{"formula": "Na3S4V", "sg": "P-42_1c", "xc": "DFT (PBE)", "atomic volume [Å³/atom]": 22.5}
{"formula": "AlF4Na", "sg": "Cmcm", "xc": "PBE0", "net spin moment [μB/atom]": 0.00}
{"formula": "VMoF6", "sg": "Imma", "xc": "r2SCAN+U", "maximum magnetic moment on an individual atom [μB]": 1.76, "saturation magnetic polarisation Js [T]": 0.38, "energetic preference for ferromagnetism over the lowest-lying alternative ordering [meV per magnetic atom]": 1}
{"formula": "Ni2O12Sr7", "sg": "R32", "xc": "r2SCAN+U", "maximum magnetic moment on an individual atom [μB]": 0.31, "saturation magnetic polarisation Js [T]": 0.08, "absolute DOS spin polarization at EF [%]": 100, "energetic preference for ferromagnetism over the lowest-lying alternative ordering [meV per magnetic atom]": 18}
{"formula": "Cl4F2IrK", "sg": "C2/c", "xc": "DFT (r2SCAN)", "maximal altermagnetic spin-splitting energy [eV]": 0.11, "average altermagnetic spin splitting [eV]": 0.022, "energy of the lowest non-altermagnetic order relative to the lowest altermagnetic order [meV per magnetic atom]": 2.4}
{"formula": "LaO3V", "sg": "R-3c", "xc": "DFT (PBEsol)", "ΔEf [eV/atom]": -3.01}
{"formula": "CoMnNiO6", "sg": "P312", "xc": "r2SCAN+U", "remark": "the magnetic order is undecided", "net spin moment [μB/atom]": 0.22}
{"formula": "Au2ClRb3", "sg": "Cmcm", "xc": "r2SCAN+rVV10", "theoretical band-gap energy [eV]": 1.56}
{"formula": "B2FeO4", "sg": "I-42d", "xc": "r2SCAN+U", "atomic volume [Å³/atom]": 9.4}
{"formula": "AgF3Pd", "sg": "Imma", "case": "element: Pd", "xc": "r2SCAN+U+V", "average linear-response Hubbard U (r2SCAN) [eV]": 4.96, "mean extended Hubbard parameter V for metal–ligand pairs (r2SCAN, linear response) [eV]": 1.24}
{"formula": "Se2TlY", "sg": "R-3m", "xc": "r2SCAN+rVV10", "net spin moment [μB/atom]": 0.00}
{"formula": "BLiO2", "sg": "Pna2_1", "xc": "r2SCAN+rVV10", "volumetric mass density [g/cm3]": 2.90, "energy relative to competing phases [meV atom⁻¹]": -42, "crystal binding energy relative to isolated atoms [eV/atom]": 6.01, "measured": "BLiO2 (phase not stated): density = 2.18 g/cm³ (298 K, monoclinic)"}
{"formula": "Cs2Al5F17", "sg": "Immm", "xc": "r2SCAN+rVV10", "ΔEf [eV/atom]": -3.76}
{"formula": "MnCo3N", "sg": "P4/mmm", "xc": "DFT (r2SCAN)", "maximum magnetic moment on an individual atom [μB]": 3.00, "saturation magnetic polarisation Js [T]": 1.84, "absolute DOS spin polarization at EF [%]": 63, "energetic preference for ferromagnetism over the lowest-lying alternative ordering [meV per magnetic atom]": 70.9}
{"formula": "TlLaSe2", "sg": "Fm-3m", "xc": "HSEsol", "net spin moment [μB/atom]": 0.00}
{"formula": "BeLuPt", "sg": "P6_3/mmc", "xc": "DFT (r2SCAN)", "volumetric mass density [g/cm3]": 12.29, "energy relative to competing phases [meV atom⁻¹]": 47, "crystal binding energy relative to isolated atoms [eV/atom]": 5.53, "density of states at the Fermi level [per eV per atom]": 0.55}
{"formula": "Hf3N3Ta2", "sg": "I4/mmm", "xc": "DFT (PBE)", "volumetric mass density [g/cm3]": 14.33, "energy relative to competing phases [meV atom⁻¹]": 3, "crystal binding energy relative to isolated atoms [eV/atom]": 7.66, "density of states at the Fermi level [per eV per atom]": 0.39}
{"formula": "As2EuMg2", "sg": "P-3m1", "xc": "DFT (r2SCAN)", "atomic volume [Å³/atom]": 24.2}
{"formula": "KLaTe4", "sg": "P4/nbm", "xc": "r2SCAN+rVV10", "atomic volume [Å³/atom]": 35.6}
{"formula": "CoFeAlO4", "sg": "Imma", "xc": "r2SCAN+U", "volumetric mass density [g/cm3]": 4.81, "energy relative to competing phases [meV atom⁻¹]": 19}
{"formula": "EuInPd", "sg": "Pnma", "xc": "DFT (PBE)", "net spin moment [μB/atom]": 0.00}
{"formula": "KVMoCl6", "sg": "P1", "xc": "r2SCAN+U+rVV10", "net spin moment [μB/atom]": 0.67}
{"formula": "La3Tl(100) surface", "sg": "Pm-3m", "xc": "DFT (r2SCAN)", "surface energy [J/m2]": 0.77}
{"formula": "Ni15O16", "sg": "Cmmm", "xc": "r2SCAN+U", "ΔEf [eV/atom]": -1.16}